Simulation summary

Q: What does r2SCAN+rVV10 give for polar orthorhombic (Pca21) ZrO2 with In on 6.25% of the cation sites and compensating vacancies on 1.56% of the O sites (clamped to the polar phase's (001) plane at 0% biaxial strain, in its own lowest orientation, one quasi-random Zr30In2O63 cell) (remark: not checked against measurements)?
A: The shortest lattice parameter of the pseudocubic cell is 5.069 angstrom, the intermediate pseudocubic lattice parameter is 5.100 angstrom and the max(a$_{pc}$, b$_{pc}$, c$_{pc}$) is 5.269 angstrom.

Task: estimate the DFT (PBEsol) result for Hf$_{0.5}$Zr$_{0.5}$O$_{2}$ in the antipolar Pbca structure, dual-substituted on the cation sublattice with 6.25% La and 6.25% Ta (ε$_{xx}$ = ε$_{yy}$ = -2% referred to the polar phase's (001) plane, this phase's own lowest-energy orientation, one SQS realization, Hf$_{14}$Zr$_{14}$La$_{2}$Ta$_{2}$O$_{64}$) (remark: not checked against measurements).
Answer: shortest lattice parameter of the pseudocubic cell 4.970 angstrom, intermediate pseudocubic lattice parameter 5.158 angstrom and max(a$_{pc}$, b$_{pc}$, c$_{pc}$) 5.257 angstrom

Q: What does DFT-LDA give for tetragonal (P42/nmc) HfO2 with Sr on 6.25% of the cation sites and Mo on 6.25% of the cation sites (stress-free, one quasi-random Hf28Sr2Mo2O64 cell) (remark: not checked against measurements; the tetragonal cell is distorted, and is tetragonal only on average)?
A: The shortest lattice parameter of the pseudocubic cell is 5.049 angstrom, the intermediate pseudocubic lattice parameter is 5.076 angstrom and the max(a$_{pc}$, b$_{pc}$, c$_{pc}$) is 5.113 angstrom.

Task: estimate the r2SCAN meta-GGA result for Sc,W:HfO$_{2}$, orthorhombic Pbcn, 12.5% Sc + 6.25% W on cation sites (0 GPa, Hf$_{26}$Sc$_{4}$W$_{2}$O$_{64}$ quasirandom supercell, single configuration) (remark: not checked against measurements).
Answer: shortest lattice parameter of the pseudocubic cell 4.884 angstrom, intermediate pseudocubic lattice parameter 5.211 angstrom and max(a$_{pc}$, b$_{pc}$, c$_{pc}$) 5.740 angstrom

Q: What does r2SCAN meta-GGA give for titanium-doped tetragonal-phase Hf$_{0.75}$Zr$_{0.25}$O$_{2}$ (P42/nmc), doping level 3.12% of cation sites (0 GPa, Hf$_{23}$Zr$_{8}$TiO$_{64}$ quasirandom supercell, single configuration) (remark: not checked against measurements)?
A: The shortest lattice parameter of the pseudocubic cell is 5.062 angstrom, the intermediate pseudocubic lattice parameter is 5.063 angstrom and the max(a$_{pc}$, b$_{pc}$, c$_{pc}$) is 5.210 angstrom.

Task: estimate the r2SCAN+rVV10 result for the antipolar Pbca phase of HfO$_{2}$ with 12.5% Ce substitution on the cation sublattice (ε$_{xx}$ = ε$_{yy}$ = -2% referred to the polar phase's (111) plane, this phase's own lowest-energy orientation, one SQS realization, Hf$_{28}$Ce$_{4}$O$_{64}$) (remark: not checked against measurements).
Answer: shortest lattice parameter of the pseudocubic cell 5.025 angstrom, intermediate pseudocubic lattice parameter 5.077 angstrom and max(a$_{pc}$, b$_{pc}$, c$_{pc}$) 5.220 angstrom

Task: estimate the DFT (PBEsol) result for monoclinic (P21/c) Hf0.5Zr0.5O2 with Y on 6.25% of the cation sites and P on 6.25% of the cation sites (stress-free, one quasi-random Hf14Zr14Y2P2O64 cell) (remark: not checked against measurements).
Answer: shortest lattice parameter of the pseudocubic cell 5.164 angstrom, intermediate pseudocubic lattice parameter 5.169 angstrom and max(a$_{pc}$, b$_{pc}$, c$_{pc}$) 5.358 angstrom

Q: What does r2SCAN meta-GGA give for Li:HfO$_{2}$ in the antipolar Pbca phase, 6.25 cation% Li, with compensating V_O on 4.69% of O sites (0 GPa, Hf$_{30}$Li$_{2}$O$_{61}$ quasirandom supercell, single configuration) (remark: not checked against measurements)?
A: The shortest lattice parameter of the pseudocubic cell is 4.994 angstrom, the intermediate pseudocubic lattice parameter is 5.101 angstrom and the max(a$_{pc}$, b$_{pc}$, c$_{pc}$) is 5.214 angstrom.

Task: estimate the r2SCAN meta-GGA result for Pca2₁ Hf$_{0.5}$Zr$_{0.5}$O$_{2}$ with Y on 6.25% and Ta on 6.25% of the cation sites (ε$_{xx}$ = ε$_{yy}$ = +2% referred to the polar phase's (001) plane, this phase's own lowest-energy orientation, one SQS realization, Hf$_{14}$Zr$_{14}$Y$_{2}$Ta$_{2}$O$_{64}$) (remark: not checked against measurements).
Answer: shortest lattice parameter of the pseudocubic cell 5.008 angstrom, intermediate pseudocubic lattice parameter 5.162 angstrom and max(a$_{pc}$, b$_{pc}$, c$_{pc}$) 5.378 angstrom

Task: estimate the r2SCAN+rVV10 result for antipolar orthorhombic (Pbca) HfO2 with La on 9.38% of the cation sites and P on 9.38% of the cation sites (stress-free, one quasi-random Hf26La3P3O64 cell) (remark: not checked against measurements).
Answer: shortest lattice parameter of the pseudocubic cell 5.034 angstrom, intermediate pseudocubic lattice parameter 5.069 angstrom and max(a$_{pc}$, b$_{pc}$, c$_{pc}$) 5.306 angstrom

Q: What does r2SCAN+rVV10 give for the antipolar Pbca phase of Hf$_{0.5}$Zr$_{0.5}$O$_{2}$ (ε$_{xx}$ = ε$_{yy}$ = +1% referred to the polar phase's (011) plane, this phase's own lowest-energy orientation, one SQS realization, Hf$_{16}$Zr$_{16}$O$_{64}$) (remark: not checked against measurements)?
A: The shortest lattice parameter of the pseudocubic cell is 5.014 angstrom, the intermediate pseudocubic lattice parameter is 5.076 angstrom and the max(a$_{pc}$, b$_{pc}$, c$_{pc}$) is 5.303 angstrom.

Task: estimate the r2SCAN+rVV10 result for polar orthorhombic (Pca21) HfO2 with Gd on 6.25% of the cation sites and compensating vacancies on 1.56% of the O sites (clamped to the polar phase's (111) plane at 0% biaxial strain, in its own lowest orientation, one quasi-random Hf30Gd2O63 cell) (remark: not checked against measurements).
Answer: shortest lattice parameter of the pseudocubic cell 5.038 angstrom, intermediate pseudocubic lattice parameter 5.082 angstrom and max(a$_{pc}$, b$_{pc}$, c$_{pc}$) 5.246 angstrom

Q: What does DFT (PBEsol) give for antipolar orthorhombic (Pbca) ZrO$_{2}$ with Al on 12.5% of the cation sites and compensating vacancies on 3.12% of the O sites, the dopants filling adjacent cation planes in turn normal to the polar phase's b axis (Zr$_{28}$Al$_{4}$O$_{62}$ periodic cell, no epitaxial constraint, relaxed lattice) (remark: not checked against measurements)?
A: The shortest lattice parameter of the pseudocubic cell is 4.967 angstrom, the intermediate pseudocubic lattice parameter is 5.040 angstrom and the max(a$_{pc}$, b$_{pc}$, c$_{pc}$) is 5.211 angstrom.

Task: estimate the HSE06 hybrid DFT result for tetragonal (P42/nmc) Hf0.5Zr0.5O2 with Sc on 9.38% of the cation sites and P on 9.38% of the cation sites (stress-free, one quasi-random Hf13Zr13Sc3P3O64 cell) (remark: not checked against measurements; the tetragonal cell is distorted, and is tetragonal only on average).
Answer: shortest lattice parameter of the pseudocubic cell 5.029 angstrom, intermediate pseudocubic lattice parameter 5.121 angstrom and max(a$_{pc}$, b$_{pc}$, c$_{pc}$) 5.179 angstrom

Q: What does r2SCAN+rVV10 give for Hf$_{0.5}$Zr$_{0.5}$O$_{2}$ in the antipolar Pbca structure, dual-substituted on the cation sublattice with 3.12% Ga and 3.12% P (0 GPa, Hf$_{15}$Zr$_{15}$GaPO$_{64}$ quasirandom supercell, single configuration) (remark: not checked against measurements)?
A: The shortest lattice parameter of the pseudocubic cell is 5.011 angstrom, the intermediate pseudocubic lattice parameter is 5.073 angstrom and the max(a$_{pc}$, b$_{pc}$, c$_{pc}$) is 5.238 angstrom.

Q: What does r2SCAN meta-GGA give for Eu:HfO$_{2}$ in the antipolar Pbca phase, 12.5 cation% Eu, with compensating V_O on 3.12% of O sites (0 GPa, Hf$_{28}$Eu$_{4}$O$_{62}$ quasirandom supercell, single configuration) (remark: not checked against measurements)?
A: The shortest lattice parameter of the pseudocubic cell is 5.068 angstrom, the intermediate pseudocubic lattice parameter is 5.136 angstrom and the max(a$_{pc}$, b$_{pc}$, c$_{pc}$) is 5.269 angstrom.

Task: estimate the DFT-LDA result for non-polar orthorhombic (Pbcn) HfO2 with S on 3.12% of the anion sites (Hf$_{32}$O$_{62}$S$_{2}$ periodic cell, no epitaxial constraint, relaxed lattice) (remark: not checked against measurements).
Answer: shortest lattice parameter of the pseudocubic cell 4.932 angstrom, intermediate pseudocubic lattice parameter 5.165 angstrom and max(a$_{pc}$, b$_{pc}$, c$_{pc}$) 5.637 angstrom

Task: estimate the DFT-LDA result for ZrO$_{2}$:Sc,W (6.25 and 3.12 cat%, respectively) in the monoclinic P21/c phase (0 GPa, Zr$_{29}$Sc$_{2}$WO$_{64}$ quasirandom supercell, single configuration) (remark: not checked against measurements).
Answer: shortest lattice parameter of the pseudocubic cell 5.074 angstrom, intermediate pseudocubic lattice parameter 5.169 angstrom and max(a$_{pc}$, b$_{pc}$, c$_{pc}$) 5.230 angstrom

Task: estimate the DFT (PBEsol) result for tetragonal (P42/nmc) ZrO2 with Na on 6.25% of the cation sites and compensating vacancies on 4.69% of the O sites (stress-free, one quasi-random Zr30Na2O61 cell) (remark: not checked against measurements).
Answer: shortest lattice parameter of the pseudocubic cell 5.085 angstrom, intermediate pseudocubic lattice parameter 5.087 angstrom and max(a$_{pc}$, b$_{pc}$, c$_{pc}$) 5.135 angstrom

Q: What does DFT (PBEsol) give for cation-anion co-doped ZrO$_{2}$ (Y on 3.12% of metal sites, H on 1.56% of anion sites) in the antipolar orthorhombic Pbca phase (0 GPa, Zr$_{31}$YO$_{63}$H quasirandom supercell, single configuration) (remark: not checked against measurements)?
A: The shortest lattice parameter of the pseudocubic cell is 5.029 angstrom, the intermediate pseudocubic lattice parameter is 5.081 angstrom and the max(a$_{pc}$, b$_{pc}$, c$_{pc}$) is 5.251 angstrom.

Q: What does r2SCAN meta-GGA give for antipolar orthorhombic (Pbca) HfO2 with Sc on 9.38% of the cation sites and P on 9.38% of the cation sites (stress-free, one quasi-random Hf26Sc3P3O64 cell) (remark: not checked against measurements)?
A: The shortest lattice parameter of the pseudocubic cell is 5.037 angstrom, the intermediate pseudocubic lattice parameter is 5.084 angstrom and the max(a$_{pc}$, b$_{pc}$, c$_{pc}$) is 5.228 angstrom.

Q: What does DFT (PBEsol) give for Eu-doped tetragonal (P42/nmc) ZrO$_{2}$ with Eu on 6.25% of cation sites and compensating vacancies on 1.56% of O sites (0 GPa, Zr$_{30}$Eu$_{2}$O$_{63}$ quasirandom supercell, single configuration) (remark: not checked against measurements)?
A: The shortest lattice parameter of the pseudocubic cell is 5.090 angstrom, the intermediate pseudocubic lattice parameter is 5.101 angstrom and the max(a$_{pc}$, b$_{pc}$, c$_{pc}$) is 5.165 angstrom.

Q: What does r2SCAN+rVV10 give for Hf$_{0.5}$Zr$_{0.5}$O$_{2}$ in the antipolar Pbca structure, dual-substituted on the cation sublattice with 3.12% Al and 3.12% P (0 GPa, Hf$_{15}$Zr$_{15}$AlPO$_{64}$ quasirandom supercell, single configuration) (remark: not checked against measurements)?
A: The shortest lattice parameter of the pseudocubic cell is 5.009 angstrom, the intermediate pseudocubic lattice parameter is 5.068 angstrom and the max(a$_{pc}$, b$_{pc}$, c$_{pc}$) is 5.233 angstrom.

Q: What does DFT-LDA give for tetragonal (P42/nmc) Hf$_{0.5}$Zr$_{0.5}$O$_{2}$ co-doped with 6.25 at.% Ba and 12.5 at.% Nb (cation basis) (0 GPa, Hf$_{13}$Zr$_{13}$Nb$_{4}$Ba$_{2}$O$_{64}$ quasirandom supercell, single configuration) (remark: not checked against measurements; the tetragonal cell is distorted, and is tetragonal only on average)?
A: The shortest lattice parameter of the pseudocubic cell is 5.079 angstrom, the intermediate pseudocubic lattice parameter is 5.079 angstrom and the max(a$_{pc}$, b$_{pc}$, c$_{pc}$) is 5.232 angstrom.

Task: estimate the DFT-LDA result for antipolar orthorhombic (Pbca) HfO2 with Ba on 6.25% of the cation sites and W on 6.25% of the cation sites (stress-free, one quasi-random Hf28Ba2W2O64 cell) (remark: not checked against measurements).
Answer: shortest lattice parameter of the pseudocubic cell 5.004 angstrom, intermediate pseudocubic lattice parameter 5.050 angstrom and max(a$_{pc}$, b$_{pc}$, c$_{pc}$) 5.197 angstrom

Q: What does DFT (PBEsol) give for ZrO$_{2}$ in the antipolar Pbca structure, dual-substituted on the cation sublattice with 6.25% Sc and 6.25% V (0 GPa, Zr$_{28}$Sc$_{2}$V$_{2}$O$_{64}$ quasirandom supercell, single configuration) (remark: not checked against measurements)?
A: The shortest lattice parameter of the pseudocubic cell is 4.991 angstrom, the intermediate pseudocubic lattice parameter is 5.051 angstrom and the max(a$_{pc}$, b$_{pc}$, c$_{pc}$) is 5.219 angstrom.

Task: estimate the DFT (PBEsol) result for polar orthorhombic (Pca21) Hf0.5Zr0.5O2 with Ba on 3.12% of the cation sites and compensating vacancies on 1.56% of the O sites (clamped to the polar phase's (001) plane at +1% biaxial strain, in its own lowest orientation, one quasi-random Zr16Hf15BaO63 cell) (remark: not checked against measurements).
Answer: shortest lattice parameter of the pseudocubic cell 5.017 angstrom, intermediate pseudocubic lattice parameter 5.088 angstrom and max(a$_{pc}$, b$_{pc}$, c$_{pc}$) 5.315 angstrom

Task: estimate the DFT (PBEsol) result for Al,Gd-codoped m-HfO$_{2}$ (P21/c), 6.25% Al and 6.25% Gd per cation site, compensating V_O on 3.12% of O sites (0 GPa, Hf$_{28}$Al$_{2}$Gd$_{2}$O$_{62}$ quasirandom supercell, single configuration) (remark: not checked against measurements).
Answer: shortest lattice parameter of the pseudocubic cell 5.124 angstrom, intermediate pseudocubic lattice parameter 5.140 angstrom and max(a$_{pc}$, b$_{pc}$, c$_{pc}$) 5.320 angstrom

Q: What does DFT (PBEsol) give for antipolar orthorhombic (Pbca) HfO2 with Al on 6.25% of the cation sites and Ta on 6.25% of the cation sites (clamped to the polar phase's (001) plane at -2% biaxial strain, in its own lowest orientation, one quasi-random Hf28Al2Ta2O64 cell) (remark: not checked against measurements)?
A: The shortest lattice parameter of the pseudocubic cell is 4.881 angstrom, the intermediate pseudocubic lattice parameter is 5.125 angstrom and the max(a$_{pc}$, b$_{pc}$, c$_{pc}$) is 5.189 angstrom.

Task: estimate the r2SCAN meta-GGA result for HfO$_{2}$:Mg,Mo (3.12 and 3.12 cat%, respectively) in the monoclinic P21/c phase (0 GPa, Hf$_{30}$MgMoO$_{64}$ quasirandom supercell, single configuration) (remark: not checked against measurements).
Answer: shortest lattice parameter of the pseudocubic cell 5.106 angstrom, intermediate pseudocubic lattice parameter 5.169 angstrom and max(a$_{pc}$, b$_{pc}$, c$_{pc}$) 5.291 angstrom

Task: estimate the DFT-LDA result for antipolar orthorhombic (Pbca) Hf0.5Zr0.5O2 with Ca on 6.25% of the cation sites and compensating vacancies on 3.12% of the O sites (clamped to the polar phase's (111) plane at -2% biaxial strain, in its own lowest orientation, one quasi-random Hf15Zr15Ca2O62 cell) (remark: not checked against measurements).
Answer: shortest lattice parameter of the pseudocubic cell 4.954 angstrom, intermediate pseudocubic lattice parameter 5.034 angstrom and max(a$_{pc}$, b$_{pc}$, c$_{pc}$) 5.171 angstrom

Task: estimate the DFT (PBEsol) result for Sc-doped tetragonal (P42/nmc) HfO$_{2}$ with Sc on 12.5% of cation sites and compensating vacancies on 3.12% of O sites (ε$_{xx}$ = ε$_{yy}$ = 0% referred to the polar phase's (001) plane, this phase's own lowest-energy orientation, one SQS realization, Hf$_{28}$Sc$_{4}$O$_{62}$) (remark: not checked against measurements; the tetragonal cell is distorted, and is tetragonal only on average).
Answer: shortest lattice parameter of the pseudocubic cell 5.027 angstrom, intermediate pseudocubic lattice parameter 5.057 angstrom and max(a$_{pc}$, b$_{pc}$, c$_{pc}$) 5.202 angstrom